Compound; System; Method; Remark; Decadic logarithm of the forward rate coefficient in s⁻¹ at 200 °C; Decadic logarithm of the forward rate coefficient in s⁻¹ at 300 °C; Decadic logarithm of the forward rate coefficient in s⁻¹ at 400 °C
the reaction Rh(cod)(Cp)* → Rh(cyclo[CH2CH2CHCHCH2CHCHCH])(Cp)* + H* on Rh(211) precovered with 7.9 O per nm²; 1.78 nm² cell, cod: 1,5-cyclooctadiene; harmonic transition-state theory on rev-vdW-DF2; "this method missed its lab check on clean surfaces' barriers; the surface itself rearranges; the layer rearranges into a higher form than its reference, and a lower one may exist; an adsorbate's ring lies on the surface, and has nearly left its metal; the barrier may be too high, as the path starts above the reactants' lowest state; may be too fast, as any rise to the separated fragments isn't counted"; 3.8; 5.3; 6.4
the reaction Ir(C2H4)2(Cp)* → Ir(cyclo[CCHCHCHCH])(C2H4)2* + H* on Ir(211) precovered with 5.5 H per nm²; 1.82 nm² cell; harmonic transition-state theory on rev-vdW-DF2; "this method missed its lab check on clean surfaces' barriers; an adsorbate's ring lies on the surface, and has nearly left its metal; the barrier may be far too high, as the path may not begin at the reactant's lowest pose; may be too fast, as any rise to the separated fragments isn't counted"; 3.0; 4.6; 5.7